* Hg3 K1 (space group P6₃/mmc): r²SCAN calculated band gap 0.00 eV [measured: Hg3 K1 (phase not stated): band gap = 0 eV (a metal, no gap)]
* zinc-blende ZnS (space group F-43m): GGA-PBE magnetization M 0.00 μ_B/atom
* Ni1 O8 Re2 (space group C2/m): PBEsol+DMFT at 600 K, paramagnetic maximum instantaneous local moment along a single axis (DMFT) 1.89 Bohr magnetons, maximum persistent local moment μ_loc (one Cartesian component, paramagnetic DMFT) 1.8 Bohr magnetons, DMFT band gap in the paramagnetic phase 3.4 eV
* Fe1 Ge3 H1 O8 (space group Pm): r²SCAN volume per atom 9.0 Å^3/atom
* Ti3MnC3N (space group Pm-3m): r²SCAN maximum on-site magnetic moment 2.78 Bohr magnetons, J_s 0.45 T, abs(P(E_F)) 19 %, lowest energy among non-FM spin configurations, referenced to FM 47 meV per magnetic atom
* F3 Mn1 (space group C2/c): r2SCAN+U calculated density 3.66 g/cm^3 [measured: density = 3.701 g/cm³ (monoclinic, VF3 type, powder, 291 K, X-ray diffraction)]
* Cs2PuF6 (space group P-3m1): r²SCAN volume per atom 20.7 Å^3/atom
* TlTaO3 (space group R3m): r2SCAN+rVV10 volume per atom 13.3 Å^3/atom
* Co1 Li1 Mn1 Sb1 (space group F4̄3m): GGA-PBE ΔH_f -0.15 eV atom⁻¹
* LuB3O6 (space group P21): r²SCAN ΔH_f -2.89 eV atom⁻¹
* Ca1 Cu1 Sn1 (space group Pnma), no spin: GGA-PBE ΔH_f -0.46 eV atom⁻¹
* Cl1 Lu1 O1 (space group P4/nmm): an optimally tuned hybrid with spin-orbit coupling calculated band gap 7.88 eV
* beta-B₂O₃ (space group Cmc2₁): r2SCAN+rVV10 shear modulus 171 GPa, Young's modulus 387 GPa [measured: B2O3 (amorphous): shear modulus = 6.8 GPa (glass, listed for glass transition range); B2O3 (amorphous, glass): Young's modulus = 17.4 GPa (ultrasonic)]
* S6 Ta1 Ti2 (space group P3̄1m): r2SCAN+rVV10 calculated density 4.47 g/cm^3, E_hull (compound itself excluded from the hull) -4 meV/atom, crystal binding energy relative to isolated atoms 5.49 eV atom⁻¹, N(E_F) 0.40 per eV per atom
* Sc2CoNi3Si4 (space group P-4m2): r²SCAN volume per atom 13.7 Å^3/atom
* Rb2SiBrF5 (space group I4mm): r²SCAN high-frequency dielectric constant ε_∞ (r2SCAN) 2.19